crystal & system & theory & remark & result \\
\hline
H2 adsorbed on Ru(0001) precovered with 1.3 dmbd per nm² & 1.59 nm² cell, dmbd: 2,3-dimethylbutadiene & optB88-vdW//rev-vdW-DF2 & the same calculation in rev-vdW-DF2 missed its lab check on clean surfaces & chemisorption or physisorption energy (negative if bound) -0.40 eV \\
CoCp(CO)2 adsorbed on Si(100)-(2×1), with one OH and one H on each dimer, and every OH on the same side of the row & coverage 0.85 per nm², intact & ωB97M-V//r2SCAN+rVV10 & not checked against measurements & E_slab+ads − E_slab − E_ads,free -0.60 eV \\